[rev-vdW-DF2] NH3 adsorbed on Ir(111) precovered with 1.9 (Cp) per nm², 1.61 nm² cell (remark: the layer has a lower arrangement that the search missed): shortest N–Ir bond length between adsorbate and surface = 2.15 angstrom, r(N–H) within the adsorbate = 1.02 angstrom